First-principles data

tetragonal FeCo$_7$ (P4/mmm, #123) / r2SCAN meta-GGA / first-neighbor distance r(Co–Co) 2.46 angstrom / distance between the nearest iron and cobalt atoms 2.49 angstrom
orthorhombic GeO$_2$ (Pna2$_1$, #33) / r2SCAN meta-GGA / distance between the nearest germanium and oxygen atoms 1.74 angstrom
tetragonal Sr$_2$ScPt$_4$Al$_3$ (P$\bar{4}$m2, #115) / r2SCAN meta-GGA / distance between the nearest platinum and aluminum atoms 2.52 angstrom / distance between the nearest scandium and platinum atoms 2.67 angstrom / distance between the nearest strontium and platinum atoms 3.34 angstrom
RhI3 (R-3) / r2SCAN+rVV10 / distance between the nearest rhodium and iodine atoms 2.67 angstrom
cubic MgRhPdAl (F$\bar{4}$3m, #216) / r2SCAN meta-GGA / distance between the nearest magnesium and palladium atoms 2.64 angstrom / distance between the nearest magnesium and rhodium atoms 2.64 angstrom / distance between the nearest rhodium and aluminum atoms 2.64 angstrom
monoclinic Y$_2$W$_4$Ni$_3$C$_3$ (C2/c, #15) / r2SCAN meta-GGA / distance between the nearest tungsten and carbon atoms 2.06 angstrom / distance between the nearest yttrium and carbon atoms 2.47 angstrom / distance between the nearest tungsten and nickel atoms 2.64 angstrom
half-Heusler HfNiSi / r2SCAN meta-GGA / distance between the nearest hafnium and nickel atoms 2.49 angstrom / distance between the nearest nickel and silicon atoms 2.49 angstrom
monoclinic Zr$_3$BS$_2$ (C2/m, #12) / r2SCAN meta-GGA / distance between the nearest zirconium and boron atoms 2.39 angstrom / distance between the nearest zirconium and sulfur atoms 2.58 angstrom
orthorhombic YSc$_2$Ru (Cmcm, #63) / r2SCAN meta-GGA / distance between the nearest scandium and ruthenium atoms 2.71 angstrom / distance between the nearest yttrium and ruthenium atoms 2.85 angstrom
monoclinic Cu$_3$(SeO$_3$)$_2$F$_2$ (C2/m, #12) / r2SCAN+rVV10 / distance between the nearest selenium and oxygen atoms 1.67 angstrom / distance between the nearest copper and fluorine atoms 1.85 angstrom / distance between the nearest copper and oxygen atoms 1.93 angstrom
Sc2Zn16Al (R3m) / r2SCAN meta-GGA / first-neighbor distance r(Zn–Zn) 2.47 angstrom / distance between the nearest zinc and aluminum atoms 2.58 angstrom / distance between the nearest scandium and zinc atoms 2.96 angstrom / distance between the nearest scandium and aluminum atoms 3.02 angstrom
CrAl14 (P42/mnm) / r2SCAN meta-GGA / first-neighbor distance r(Al–Al) 2.56 angstrom / distance between the nearest chromium and aluminum atoms 2.62 angstrom